DFT results

r²SCAN run on monoclinic Y6AsP2Se3 (C2/m, no. 12) finished: imaginary part of the interband dielectric function at 0.5 eV = 14, imaginary part of the interband dielectric function at 0.75 eV = 3.5, imaginary part of the interband dielectric function at 1 eV = 5.6, imaginary part of the interband dielectric function at 1.25 eV = 5.1, imaginary part of the interband dielectric function at 1.5 eV = 2.4, imaginary part of the interband dielectric function at 2 eV = 1.3
r²SCAN run on CaCoGe2 (Cmcm) finished: number of 3d electrons per cobalt atom in filled states = 8.1, occupied Co 3d band center relative to the Fermi level = -1.59 eV, number of 4s electrons per germanium atom in filled states = 1.5, occupied Ge 4s band center relative to the Fermi level = -8.73 eV, number of 4p electrons per germanium atom in filled states = 3.1, occupied Ge 4p band center relative to the Fermi level = -3.32 eV
r²SCAN run on SrZr2N3 (Immm) finished: Sr 4d partial density of states at the Fermi level per eV per Sr atom = 0.53, Zr 4d partial density of states at the Fermi level per eV per Zr atom = 0.68, N 2p partial density of states at the Fermi level per eV per N atom = 0.059
r²SCAN run on monoclinic Rh4Mg3B2 (P2/m, no. 10) finished: ε_1 at 633 nm = -0.35, absorptive part ε_2 of the complex permittivity for 633 nm light = 18
r²SCAN run on Ag2Al3 (R-3m) finished: DOS at the Fermi level = 0.27 per eV per atom
r²SCAN+rVV10 run on orthorhombic SnPdBaSb (Cmcm, no. 63) finished: electronic density of states N(E_F) with SO coupling = 0.41 per eV per atom
r²SCAN+U run on monoclinic BaCoSe2O6 (C2/c, no. 15) finished: C46 = -10.8 GPa
r²SCAN run on monoclinic MnZn4S5 (Cm, no. 8) finished: E_form = -1.0 eV/atom
r²SCAN run on tetragonal AgPd12Zr3 (P4/mmm, no. 123) finished: DOS at the Fermi level = 0.28 per eV per atom
r²SCAN+rVV10 run on rhombohedral V2Ba3Se8 (R-3m, no. 166) finished: ab-plane hole mass = 0.34 m0
r²SCAN run on orthorhombic Pt5Mg2Si (Pbam, no. 55) finished: ⟨q_Bader⟩(Mg) = 1.65 e, ⟨q_Bader⟩(Pt) = -0.89 e, ⟨q_Bader⟩(Si) = 1.14 e
r²SCAN run on Sc2AuZn (P4/mmm) finished: Zn quadrupolar coupling constant C_Q (absolute value) = 7.48 MHz, max. NQR freq. (Zn) = 2.24 MHz